Simulation summary

monoclinic cesium cadmium tin selenide Cs2CdSnSe4 (space group #15) (temperature: 300, mass of: Cs, mass: 39.1) was studied in Boltzmann equation in r2SCAN+rVV10, with Cs's mass set to 39.1, where its orientation-averaged phonon thermal conductivity at 300 K from the Boltzmann transport equation using r²SCAN and a modified mass for one element equals 0.31 W/m·K, its phonon thermal conductivity κ_ph in the highest-κ direction at 300 K, from the Boltzmann equation with r2SCAN and a modified mass for one element equals 0.35 W/m·K, its lowest directional κ_L at 300 K (r2SCAN, phonon BTE, mass of one element altered) equals 0.23 W/m·K, its κ_lat anisotropy ratio (max/min) at 300 K from the r2SCAN phonon BTE with mass substitution on a single element equals 1.54, its direction-averaged κ_L at 300 K without isotope scattering (r2SCAN phonon BTE, modified atomic mass for one element) equals 0.31 W/m·K and its mean phonon Γ/ω at 300 K (r2SCAN BTE, atomic mass of one species altered) equals 7.67 %. Within Boltzmann equation in r2SCAN+rVV10, with Be's mass set to 65.4, tetragonal BeGa2GeP4 (space group #121) (temperature: 300, mass of: Be, mass: 65.4) is found to have an orientation-averaged phonon thermal conductivity at 300 K from the Boltzmann transport equation using r²SCAN and a modified mass for one element of 64.23 W/m·K, a phonon thermal conductivity κ_ph in the highest-κ direction at 300 K, from the Boltzmann equation with r2SCAN and a modified mass for one element of 64.51 W/m·K, a lowest directional κ_L at 300 K (r2SCAN, phonon BTE, mass of one element altered) of 63.66 W/m·K, a κ_lat anisotropy ratio (max/min) at 300 K from the r2SCAN phonon BTE with mass substitution on a single element of 1.01, a direction-averaged κ_L at 300 K without isotope scattering (r2SCAN phonon BTE, modified atomic mass for one element) of 68.40 W/m·K and a mean phonon Γ/ω at 300 K (r2SCAN BTE, atomic mass of one species altered) of 0.53 %. orthorhombic ZnSiN2 (space group Pna21) (temperature: 300, grain: 20, mass of: Zn, mass: 28.0) was studied in Boltzmann equation in r2SCAN, with Zn's mass set to 28, where its orientation-averaged phonon thermal conductivity at 300 K from the Boltzmann transport equation using r²SCAN and a modified mass for one element equals 73.23 W/m·K, its phonon thermal conductivity κ_ph in the highest-κ direction at 300 K, from the Boltzmann equation with r2SCAN and a modified mass for one element equals 78.10 W/m·K, its lowest directional κ_L at 300 K (r2SCAN, phonon BTE, mass of one element altered) equals 68.91 W/m·K, its κ_lat anisotropy ratio (max/min) at 300 K from the r2SCAN phonon BTE with mass substitution on a single element equals 1.13, its direction-averaged κ_L at 300 K without isotope scattering (r2SCAN phonon BTE, modified atomic mass for one element) equals 75.11 W/m·K and its mean phonon Γ/ω at 300 K (r2SCAN BTE, atomic mass of one species altered) equals 0.60 %. Within Boltzmann equation in r2SCAN, with Sc's mass set to 114.8, hexagonal scandium indium gallium oxide ScIn2Ga3O9 (space group #185) (temperature: 300, mass of: Sc, mass: 114.8) is found to have an orientation-averaged phonon thermal conductivity at 300 K from the Boltzmann transport equation using r²SCAN and a modified mass for one element of 12.44 W/m·K, a phonon thermal conductivity κ_ph in the highest-κ direction at 300 K, from the Boltzmann equation with r2SCAN and a modified mass for one element of 12.74 W/m·K, a lowest directional κ_L at 300 K (r2SCAN, phonon BTE, mass of one element altered) of 12.29 W/m·K, a κ_lat anisotropy ratio (max/min) at 300 K from the r2SCAN phonon BTE with mass substitution on a single element of 1.04, a direction-averaged κ_L at 300 K without isotope scattering (r2SCAN phonon BTE, modified atomic mass for one element) of 12.50 W/m·K and a mean phonon Γ/ω at 300 K (r2SCAN BTE, atomic mass of one species altered) of 1.83 %. monoclinic zinc platinum oxide Zn2Pt3O8 (space group #12) (temperature: 300, mass of: Pt, mass: 118.7) was studied in Boltzmann equation in r2SCAN, with Pt's mass set to 118.7, where its orientation-averaged phonon thermal conductivity at 300 K from the Boltzmann transport equation using r²SCAN and a modified mass for one element equals 28.34 W/m·K, its phonon thermal conductivity κ_ph in the highest-κ direction at 300 K, from the Boltzmann equation with r2SCAN and a modified mass for one element equals 39.22 W/m·K, its lowest directional κ_L at 300 K (r2SCAN, phonon BTE, mass of one element altered) equals 9.14 W/m·K, its κ_lat anisotropy ratio (max/min) at 300 K from the r2SCAN phonon BTE with mass substitution on a single element equals 4.29, its direction-averaged κ_L at 300 K without isotope scattering (r2SCAN phonon BTE, modified atomic mass for one element) equals 28.92 W/m·K and its mean phonon Γ/ω at 300 K (r2SCAN BTE, atomic mass of one species altered) equals 0.83 %. Within Boltzmann equation in r2SCAN, with Sr's mass set to 152, monoclinic SrLu3AlSiO9 (space group #14) (temperature: 300, mass of: Sr, mass: 152.0) is found to have an orientation-averaged phonon thermal conductivity at 300 K from the Boltzmann transport equation using r²SCAN and a modified mass for one element of 1.89 W/m·K, a phonon thermal conductivity κ_ph in the highest-κ direction at 300 K, from the Boltzmann equation with r2SCAN and a modified mass for one element of 2.02 W/m·K, a lowest directional κ_L at 300 K (r2SCAN, phonon BTE, mass of one element altered) of 1.71 W/m·K, a κ_lat anisotropy ratio (max/min) at 300 K from the r2SCAN phonon BTE with mass substitution on a single element of 1.18, a direction-averaged κ_L at 300 K without isotope scattering (r2SCAN phonon BTE, modified atomic mass for one element) of 1.90 W/m·K and a mean phonon Γ/ω at 300 K (r2SCAN BTE, atomic mass of one species altered) of 2.80 %. rhombohedral Al3SnGeSb3 (space group #160) (temperature: 300, mass of: Al, mass: 69.7) was studied in Boltzmann equation in r2SCAN+rVV10, with Al's mass set to 69.7, where its orientation-averaged phonon thermal conductivity at 300 K from the Boltzmann transport equation using r²SCAN and a modified mass for one element equals 31.95 W/m·K, its phonon thermal conductivity κ_ph in the highest-κ direction at 300 K, from the Boltzmann equation with r2SCAN and a modified mass for one element equals 34.39 W/m·K, its lowest directional κ_L at 300 K (r2SCAN, phonon BTE, mass of one element altered) equals 27.07 W/m·K, its κ_lat anisotropy ratio (max/min) at 300 K from the r2SCAN phonon BTE with mass substitution on a single element equals 1.27, its direction-averaged κ_L at 300 K without isotope scattering (r2SCAN phonon BTE, modified atomic mass for one element) equals 32.86 W/m·K and its mean phonon Γ/ω at 300 K (r2SCAN BTE, atomic mass of one species altered) equals 0.47 %. tetragonal zinc beryllium oxide ZnBeO2 (space group #122) (temperature: 300, grain: 20, mass of: Zn, mass: 9.0) was studied in Boltzmann equation in r2SCAN, with Zn's mass set to 9, where its orientation-averaged phonon thermal conductivity at 300 K from the Boltzmann transport equation using r²SCAN and a modified mass for one element equals 77.18 W/m·K, its phonon thermal conductivity κ_ph in the highest-κ direction at 300 K, from the Boltzmann equation with r2SCAN and a modified mass for one element equals 80.22 W/m·K, its lowest directional κ_L at 300 K (r2SCAN, phonon BTE, mass of one element altered) equals 71.12 W/m·K, its κ_lat anisotropy ratio (max/min) at 300 K from the r2SCAN phonon BTE with mass substitution on a single element equals 1.13, its direction-averaged κ_L at 300 K without isotope scattering (r2SCAN phonon BTE, modified atomic mass for one element) equals 78.53 W/m·K and its mean phonon Γ/ω at 300 K (r2SCAN BTE, atomic mass of one species altered) equals 0.39 %.